Computed values

We ran r2SCAN+rVV10 on polar orthorhombic (Pca21) HfO₂ with Ga on 12.5% of the cation sites and Ta on 12.5% of the cation sites (zero external stress, one Hf₂₄Ga₄Ta₄O₆₄ SQS supercell, one domain, index 1 for the long axis and 3 for the polar axis, pointing along P relative to fluorite) (remark: not checked against measurements; uncertain, as one strain is very soft; functionals disagree widely) and found that its piezoelectric strain coefficient d33 is -2.1 pm/V.

We ran r2SCAN on Pca2_1 HfO₂:Sc with 6.25% Sc on the cation sublattice and 1.56% compensating plus 1.56% uncompensated V_O on the O sublattice (zero external stress, one Hf₃₀Sc₂O₆₂ SQS supercell, one domain, index 1 for the long axis and 3 for the polar axis, pointing along P relative to fluorite) (remark: not checked against measurements) and found that its piezoelectric strain coefficient d33 is -1.7 pm/V, its piezoelectric strain coefficient d31 is -2.9 pm/V, its piezoelectric strain coefficient d32 is -1.6 pm/V, its piezoelectric strain coefficient d15 is -2.8 pm/V, its piezoelectric strain coefficient d24 is 7.1 pm/V and its d33,f of a substrate-clamped film along the c axis is -3.08 pm/V.